Formula	Symmetry	Case	Functional	Result
YScPt2	#11	Ta_{Y}, 1-in-8 replacement	DFT-PBEsol	electronic density of states near the Fermi level (within about 0.4 eV) 0.535 states/eV per atom
InAlSb2	#8	Pb_{In}, 1-in-9 replacement	DFT-PBEsol	electronic density of states near the Fermi level (within about 0.4 eV) 0.410 states/eV per atom
Sc4TiN4	#87	W_{Sc}, 1-in-16 replacement	r2SCAN+SOC	electronic density of states near the Fermi level (within about 0.4 eV) 0.403 states/eV per atom
Fe5Co	#2	-	DFT (LDA)	electronic density of states near the Fermi level (within about 0.4 eV) 0.711 states/eV per atom; spin polarisation of the electronic states near the Fermi level -12.16 %; max. atomic spin moment ms 2.611 μB
PtAg4	#166	-	TM	electronic density of states near the Fermi level (within about 0.4 eV) 0.334 states/eV per atom
Nb3S4	P-3m1	Sb substituting for Nb (site 1 of 2), 1 in 12	DFT (LDA)	electronic density of states near the Fermi level (within about 0.4 eV) 0.387 states/eV per atom
Pd3Cu2Au3	#38	-	DFT (r2SCAN)	electronic density of states near the Fermi level (within about 0.4 eV) 0.472 states/eV per atom
WFe4Zn	#216	Co_{Fe}, 1-in-16 replacement	DFT-PBEsol	electronic density of states near the Fermi level (within about 0.4 eV) 1.012 states/eV per atom; spin polarisation of the electronic states near the Fermi level -14.70 %; total spin magnetic moment of the cell 19.75 μB; max. atomic spin moment ms 1.500 μB
Zr4Bi3	I-43d	Sb substituting for Bi, 1 in 12	TM	electronic density of states near the Fermi level (within about 0.4 eV) 0.785 states/eV per atom
LaNiAl	P21/c	-	hybrid DFT (HSE06)	electronic density of states near the Fermi level (within about 0.4 eV) 0.393 states/eV per atom
Al8C3N4	#166	Li_{Al} (next to 1 C and 3 N), 1-in-24 replacement	hybrid DFT (HSE06)	electronic density of states near the Fermi level (within about 0.4 eV) 0.102 states/eV per atom
SrAg2GaGe	#107	Cu_{Ag}, 1-in-10 replacement	r2SCAN+SOC	electronic density of states near the Fermi level (within about 0.4 eV) 0.379 states/eV per atom
Ca2RhNi3Sb4	P-4m2	neutral Sb-on-Ca antisite, 30-atom cell	hybrid DFT (HSE06)	electronic density of states near the Fermi level (within about 0.4 eV) 0.403 states/eV per atom
Cu2GeSe3	P31m	Si substituting for Ge, 1 in 6	DFT (r2SCAN)	electronic density of states near the Fermi level (within about 0.4 eV) 0.418 states/eV per atom
Cu2HgGeSe2Te2	C2	Au substituting for Hg, 1 in 4	DFT-PBEsol	electronic density of states near the Fermi level (within about 0.4 eV) 0.261 states/eV per atom
Fe3Al	Fm-3m	Co substituting for Fe (next to 8 Fe), 1 in 24	BEEF-vdW	electronic density of states near the Fermi level (within about 0.4 eV) 0.952 states/eV per atom; spin polarisation of the electronic states near the Fermi level -48.12 %; total spin magnetic moment of the cell 49 μB; max. atomic spin moment ms 2.425 μB
Rh2Sb	#62	(100)-oriented surface, film 11.4 angstroms in thickness	DFT (r2SCAN)	electronic density of states near the Fermi level (within about 0.4 eV) 0.792 states/eV per atom
La4InCl5	C2/m	-	hybrid DFT (HSE06)	electronic density of states near the Fermi level (within about 0.4 eV) 0.376 states/eV per atom
ScHf3Al8	P3m1	-	DFT (r2SCAN)	electronic density of states near the Fermi level (within about 0.4 eV) 0.380 states/eV per atom
Hf2TaGe6	#21	neutral v_{Hf}, 36-atom supercell	DFT (r2SCAN)	electronic density of states near the Fermi level (within about 0.4 eV) 0.317 states/eV per atom
Hf5Ga2C3	#12	-	DFT (r2SCAN)	electronic density of states near the Fermi level (within about 0.4 eV) 0.250 states/eV per atom
W3O8	#13	-	hybrid DFT (HSE06)	electronic density of states near the Fermi level (within about 0.4 eV) 0.259 states/eV per atom
TaAu4	#12	Ag_{Au} (site 2 of 2), 1-in-24 replacement	hybrid DFT (HSE06)	electronic density of states near the Fermi level (within about 0.4 eV) 0.491 states/eV per atom
AlB3N3As	Pm	neutral N vacancy (site 1 of 3), 32-atom cell	MS-B86bl	electronic density of states near the Fermi level (within about 0.4 eV) 0.117 states/eV per atom
Sb8Te3	#166	Nb_{Sb} (site 2 of 4), 12.5% Nb substitution	MS2	electronic density of states near the Fermi level (within about 0.4 eV) 0.504 states/eV per atom
Ti4AuSbN2	P-6m2	neutral N vacancy, 32-atom cell	DFT (r2SCAN)	electronic density of states near the Fermi level (within about 0.4 eV) 0.673 states/eV per atom
Ag2HgGeS2Te2	Fmm2	Br substituting for Te, 1 in 8	DFT (r2SCAN)	electronic density of states near the Fermi level (within about 0.4 eV) 0.160 states/eV per atom
Sr2Rh3Zn	R-3m	neutral Rh vacancy, 24-atom cell	DFT-PBEsol	electronic density of states near the Fermi level (within about 0.4 eV) 0.822 states/eV per atom
Sc3AsTe2	C2/c	-	DFT-PBEsol	electronic density of states near the Fermi level (within about 0.4 eV) 0.537 states/eV per atom; GH 42.07 GPa; VRH-averaged elastic modulus E 106.3 GPa; Poisson's ratio (Hill) 0.263; longitudinal wave speed cL in a polycrystal 4.824 km s⁻¹; transverse sound velocity vt of the polycrystalline aggregate 2.734 km s⁻¹
copper carbodiimide	#63	(100)-oriented surface, film 7.4 angstroms in thickness	DFT (r2SCAN)	electronic density of states near the Fermi level (within about 0.4 eV) 0.422 states/eV per atom
MgAg5Ga6	#12	neutral Mg_{Ag} (next to 6 Ag and 6 Ga), 36-atom supercell	r2SCAN-L	electronic density of states near the Fermi level (within about 0.4 eV) 0.337 states/eV per atom
Zr3InN2	P63/mmc	S substituting for N, 1 in 12	hybrid DFT (HSE06)	electronic density of states near the Fermi level (within about 0.4 eV) 0.346 states/eV per atom